{"formula": "underdense amorphous InGaZnO₄ of density 4.75 g/cm³", "case": "O atom (bonded to 1 In, 1 Ga and 1 Zn; 1.99 Å from the defect) at interstitial H (charge +1; as a hydroxyl; nearest metals Zn at 2.4 Å, Zn at 2.4 Å, Ga at 2.7 Å, In at 2.9 Å and Zn at 3.4 Å)", "xc": "r2SCAN", "remark": "such values missed their lab check; a learned potential made the glass", "C_Q(¹⁷O) [MHz]": -3.11, "quadrupole asymmetry parameter η": 0.62}